First-principles data

When Cs1 N7 Sc2 Zr4 [P$\bar{6}$m2] is calculated with r2SCAN+rVV10, the average volume per atom is 13.3 Å³/atom. When NaRh6In5 [C2/m] is calculated with r²SCAN, the net magnetization is 0.00 μB/atom.